MgAu2ZnAl (P3m1) / DFT-r2SCAN / lattice parameter a: 4.462 Å / cell length c: 5.216 Å / crystal density: 9.428 g/cm^3 / mean NN distance: 2.555 Å
Cs2PbBr4 (C2/m), -2% biaxial strain in the (010) plane / DFT-r2SCAN / lattice parameter a: 13.73 Å / unit-cell parameter b: 4.717 Å / cell length c: 9.410 Å / crystal density: 4.757 g/cm^3 / mean NN distance: 3.201 Å / d_min(Pb–first shell): 2.997 Å
Ga2S2Se (Cc) / DFT-r2SCAN / lattice parameter a: 11.38 Å / unit-cell parameter b: 6.635 Å / cell length c: 7.212 Å / crystal density: 4.026 g/cm^3 / conventional-cell β: 121.1 deg
ZrTiTa2Mo6 (Amm2), under biaxial strain of -0.5% in the (001) plane / DFT-r2SCAN / lattice parameter a: 3.185 Å / unit-cell parameter b: 4.613 Å / cell length c: 22.55 Å / crystal density: 10.79 g/cm^3 / mean NN distance: 2.722 Å / d_min(Mo–first shell): 2.654 Å
CsYSnCl6 (P312) / DFT-r2SCAN / lattice parameter a: 7.240 Å / cell length c: 7.518 Å / crystal density: 2.692 g/cm^3 / mean NN distance: 2.767 Å / d_min(Cl–first shell): 2.650 Å / maximum first-shell Cl–neighbour separation r_max: 2.843 Å
MgYCu2 (Fm-3m) / DFT-PBEsol / lattice parameter a: 6.560 Å / crystal density: 5.654 g/cm^3 / mean NN distance: 2.841 Å
ordered RbCl0.2I0.8 (Immm) / DFT-r2SCAN / lattice parameter a: 5.093 Å / unit-cell parameter b: 7.287 Å / cell length c: 25.70 Å / crystal density: 3.379 g/cm^3 / mean NN distance: 3.564 Å
Sn2Si3C4Ge (R3m), P = 4.5 GPa / DFT-r2SCAN / lattice parameter a: 3.381 Å / cell length c: 42.63 Å / crystal density: 5.220 g/cm^3 / mean NN distance: 1.993 Å / d_min(Sn–first shell): 2.111 Å / maximum first-shell Sn–neighbour separation r_max: 2.203 Å
Sn2HfGeN4 (Cm) / DFT-HSE06 / lattice parameter a: 9.425 Å / unit-cell parameter b: 5.833 Å / cell length c: 5.279 Å / crystal density: 7.379 g/cm^3 / mean NN distance: 1.973 Å / conventional-cell β: 122.4 deg
Ca3InO (Pm-3m), P = 2 GPa / DFT-r2SCAN / lattice parameter a: 4.806 Å / crystal density: 3.755 g/cm^3 / mean NN distance: 2.602 Å / d_min(In–first shell): 3.399 Å / maximum first-shell In–neighbour separation r_max: 3.399 Å / ΔV/V0: -3.409 %
PdAu4Sn (C2/m), under biaxial strain of +0.75% in the (010) plane / DFT-r2SCAN / lattice parameter a: 9.702 Å / unit-cell parameter b: 4.136 Å / cell length c: 5.704 Å / crystal density: 15.65 g/cm^3 / mean NN distance: 2.819 Å / d_min(Pd–first shell): 2.852 Å
aluminium niobate (AlNbO4) (F-43m), P = 4 GPa / DFT-r2SCAN / lattice parameter a: 8.171 Å / crystal density: 2.239 g/cm^3 / mean NN distance: 1.736 Å / d_min(Al–first shell): 1.719 Å / maximum first-shell Al–neighbour separation r_max: 1.719 Å / ΔV/V0: -3.667 %